{"formula": "Hf2RuRh", "sg": "P4/mmm, #123", "xc": "DFT (LDA)", "remark": "doubtful: it includes the strain energy of another functional's geometry", "formation energy [eV atom⁻¹]": -0.79}
{"formula": "Cs4PtO4", "sg": "I4/m, #87", "xc": "SevenNet-l3i5 (machine-learned potential)", "formation energy [eV atom⁻¹]": -1.05}
{"formula": "SrZnOTe", "sg": "P63mc, #186", "xc": "N12", "remark": "doubtful: it includes the strain energy of another functional's geometry", "formation energy [eV atom⁻¹]": -1.54}
{"formula": "MgBe2P2", "sg": "P-3m1", "xc": "LAK", "remark": "doubtful: it includes the strain energy of another functional's geometry", "formation energy [eV atom⁻¹]": -0.51}
{"formula": "Ga2Sc3AlN4P2", "sg": "Cm", "xc": "DFT-PBEsol", "formation energy [eV atom⁻¹]": -0.84}
{"formula": "BaAgCuSb2", "sg": "P4/nmm", "xc": "optB88-vdW", "remark": "doubtful: it includes the strain energy of another functional's geometry", "formation energy [eV atom⁻¹]": -0.47}
{"formula": "Hf3Ru3Ge2Si", "sg": "P-62m", "xc": "MACE-MPA-0 (machine-learned potential)", "formation energy [eV atom⁻¹]": -0.85}
{"formula": "TaMo3S4Se4", "sg": "Pm, #6", "xc": "rev-vdW-DF2", "remark": "doubtful: it includes the strain energy of another functional's geometry", "formation energy [eV atom⁻¹]": -0.92}
{"formula": "Li9BiSb2", "sg": "Immm, #71", "xc": "LAK", "remark": "doubtful: it includes the strain energy of another functional's geometry", "formation energy [eV atom⁻¹]": -0.55}
{"formula": "ScCuSeS", "sg": "Cm, #8", "xc": "DFT (r2SCAN)", "formation energy [eV atom⁻¹]": -1.40}
{"formula": "Ti2CoNiPt4Al4", "sg": "Cm, #8", "xc": "hybrid DFT (HSE06)", "remark": "doubtful: it includes the strain energy of another functional's geometry", "formation energy [eV atom⁻¹]": -0.80}
{"formula": "RaSr3S4", "sg": "Cmmm", "xc": "DFT (r2SCAN)", "formation energy [eV atom⁻¹]": -2.40}
{"formula": "HfTi2C3", "sg": "I4/mmm, #139", "xc": "MACE-MPA-0 (machine-learned potential)", "formation energy [eV atom⁻¹]": -0.88}
{"formula": "Mg8Ag6Sn", "sg": "R-3, #148", "xc": "DFT (LDA)", "remark": "doubtful: it includes the strain energy of another functional's geometry", "formation energy [eV atom⁻¹]": -0.16}
{"formula": "ordered Mg0.5Zn0.5Sc", "sg": "P4mm, #99", "xc": "r²SCAN-L", "remark": "doubtful: it includes the strain energy of another functional's geometry", "formation energy [eV atom⁻¹]": -0.13}
{"formula": "HgGeTe", "sg": "P3m1, #156", "xc": "rVV10", "formation energy [eV atom⁻¹]": -0.03}